A Ge-for-As substitution (GeAs) (site 2 of 3) in InGaPAs in Pm (1-in-6 replacement) was studied in PBE, where its lattice constant a equals 5.946 angstrom, its unit-cell edge length b equals 4.074 angstrom, its c lattice constant equals 12.39 angstrom, its average nearest-neighbor distance at the 4-coordinate dopant site equals 2.575 angstrom and its relative change in volume per atom equals 0.070 %.